formula & system & method & result \\
\hline
Si(OH)₃-OSi(OH)F₂ cluster model of SiO₂ at the second transition state of Si–O cleavage by HF(aq) with H₃O⁺(aq) & 3 further explicit waters, etchant at 1 mol/L, its parts already together, associative path; at this point: H transfer & B3LYP-D4/C-PCM & Si-O bond distance (bond to the leaving group) 1.711 Å; imaginary frequency (absolute value) 160 1/cm \\
third transition state in the aqueous cleavage of the Si-O bond of SiF2-O in the ring SiF2O(SiH2O) (a cluster model of strained SiO2) by HF2⁻ & 3 further explicit waters, etchant at 1 mol/L, associative path; at this point: Si-F forms, Si-O breaks and 4 H transfers & B3LYP-D4/C-PCM & Si-O bond distance (bond to the leaving group) 1.838 Å; imaginary frequency (absolute value) 216 1/cm; length of the forming Si–F bond 2.169 Å; bond angle between the attacking and departing groups 85 ° \\